Crystal  Symmetry  System  Functional  Result  measured
CrB-type MnB  -  transition: Curie  r2SCAN linear response  Weiss temperature from linear-response exchange parameters 1064 K  MnB (Pnma): Curie-Weiss temperature = 575 K
Cd2SnSiN4  Pmn2_1  -  HSE06  theoretical smallest valence-to-conduction band separation at the same k-point 1.34 eV; bandgap calculated with spin–orbit coupling (SOC) 1.34 eV  -